Calculated properties

crystal  space group  system  theory  result
B₄NP₃  P3m1, trigonal  -  GFN1-xTB (tight binding)  average volume per atom 10.5 A^3/atom
TiRuFeGe  F4̄3m, cubic  -1.5% uniaxial strain along [001]  TASK  theoretical Eg^dir 0.267 eV